| Formula | Space group | Theory | Result |
|---|---|---|---|
| AcMoO4Br | C2/m | hybrid DFT (HSE06) | theoretical band gap 3.39 eV |
| Au5Cs8I | I-4, tetragonal | DFT (r2SCAN) | ΔEf -0.50 eV atom⁻¹ |
| AlCr2Na3S6 | C2/m, monoclinic | DFT (r2SCAN) | electron effective mass along a direction 18° from [100] 1.2 m0; electron effective mass along b 1.3 m0; electron effective mass along a direction 18° from the reciprocal axis c* 2.6 m0 |
| AlMnOs2 | Fm-3m, cubic | DFT (r2SCAN) | volume-normalised absorption cross-section of a small spherical particle in water over 400–700 nm 7.8 μm²/μm³; volume-normalised absorption cross-section of a small spherical particle in water over 700–1350 nm 2.9 μm²/μm³ |
| AgNi4Zn5 | P4/mmm, tetragonal | DFT (r2SCAN) | minimum Ni–Zn interatomic distance 2.48 Å; Ag–Ag nearest-neighbor distance 2.72 Å |
| Cs2CaPaSe4 | P2/m | r²SCAN+rVV10 | mean atomic volume 33.4 Å³/atom |
| C16H12F3NO4 | P-1 | hybrid DFT (HSE06) | theoretical band gap 2.70 eV |
| C6H6NO6P | P2_1, monoclinic | r²SCAN+rVV10 | elastic stiffness C11 24.6 GPa; elastic stiffness C12 12.3 GPa; elastic stiffness C13 12.9 GPa; elastic stiffness C22 31.0 GPa; elastic stiffness C23 13.4 GPa; elastic stiffness C33 20.8 GPa |
| C16H18N4O4 | P-1, triclinic | r²SCAN+rVV10 | formation energy relative to the convex hull 216 meV/atom; cohesive energy (E_coh) 4.88 eV atom⁻¹; D_calc 1.48 g/cm^3 |
| F15Hf3In | R-3c, rhombohedral | r²SCAN + spin-orbit coupling | spin splitting ΔEVB 0.00 meV; valence-band spin-splitting coefficient α 0.00 eV Å; CB spin splitting 0.00 meV; conduction-band spin-splitting coefficient α 0.00 eV Å |
| La2AuInSe5 | Cmc21 | r²SCAN+rVV10 | ΔEf -1.46 eV atom⁻¹ |
| BaLaTe2 | P6_3/mmc, hexagonal | r²SCAN+rVV10 | λ at the reflectance dip 680 nm; reflectivity at the dip wavelength 11 % |
| Sr2PdAuP2 | P-6m2 | DFT (r2SCAN) | 450 nm reflectance 39 %; 550 nm reflectance 40 %; 633 nm reflectance 28 %; 650 nm reflectance 26 % |
| DyI2Cl | C2/m | r²SCAN+rVV10 shifted to the HSE06 gap | n∞ 1.96; ε∞ 3.82; refractive index at 589 nm 2.02; long-wavelength refractive-index anisotropy 0.098; optical birefringence at 589 nm 0.119; Abbe number Vd 19 |
| Cu4Hf3Si6 | I4/mmm, tetragonal | DFT (r2SCAN) | mean Bader charge on hafnium atoms 1.55 e; mean Bader charge on copper atoms -0.28 e; mean Bader charge on silicon atoms -0.59 e |
| LaNiAuSn2 | P4/nmm | DFT (r2SCAN) | absolute value of the nuclear quadrupole coupling constant of nickel 5.11 MHz; highest zero-field quadrupole resonance frequency of the Ni nuclei 2.55 MHz |
| Al5NiRh6 | Cmmm, orthorhombic | DFT (r2SCAN) | elastic shear modulus 113 GPa; Young's modulus E 289 GPa; Poisson ratio (ν) 0.28; D_calc 8.58 g/cm^3; bulk modulus (K) 215 GPa; universal anisotropy index (5G_V/GR + KV/KR − 6) 0.09 |
| Li2USe3 | C2/m | DFT (r2SCAN) | minimum Li–Se interatomic distance 2.78 Å; minimum U–Se interatomic distance 2.82 Å |
| AgAu2SnTe4 | I-42m, tetragonal | r²SCAN+rVV10 | mean interband ε″ (800–2500 nm) 8.8 |
| Ca2Ge4Pd3Si | P-4m2, tetragonal | DFT (r2SCAN) | mean Bader charge on calcium atoms 1.42 e; mean Bader charge on palladium atoms -0.78 e; mean Bader charge on germanium atoms -0.12 e; mean Bader charge on silicon atoms -0.01 e |
| Mo5Nb6Ru | Immm, orthorhombic | DFT (r2SCAN) | ΔEf -0.19 eV atom⁻¹ |
| Heusler Co2FeGe | Fm-3m | DFT (r2SCAN) | intraband plasma frequency 5.92 eV; root-mean-square Fermi velocity 10.1 ×10⁵ m/s; ρλ 14.3 ×10⁻¹⁶ Ω m²; degree of transport spin polarisation 100 % |
| Ag4Au2Bi3 | C2/m | DFT (r2SCAN) | Bi 6p electron count per atom (filled states) 3.4; barycentre of the filled part of the Bi 6p band referenced to the Fermi energy -3.16 eV |
| Cu6GaZn5 | Cmmm, orthorhombic | DFT (r2SCAN) | mean Bader charge on copper atoms -0.18 e; mean Bader charge on zinc atoms 0.18 e; mean Bader charge on gallium atoms 0.14 e |